Calculated properties

When the (110) LuPo surface [Fm-3m, No. 225] (thickness t = 10.9 Å) is calculated with DFT-r2SCAN, the γ_surf is 0.55 J m⁻². When Ag substituting for Cu (4-fold site) in Ca2MgCu3As4 [C222] (1 in 9) is calculated with DFT-PBEsol, the DOS near E_F (about ±0.4 eV) is 0.133 states/eV per atom. When the (100) surface of Mg4AgCu [I422] (13.0 Å film) is calculated with DFT-HSE06, the workfunction is 3.49 eV. We ran DFT-HSE06 on the (010) Rb2PdO2 surface [Immm, No. 71] (thickness t = 6.1 Å) and found that its computed E_g (direct) is 1.217 eV.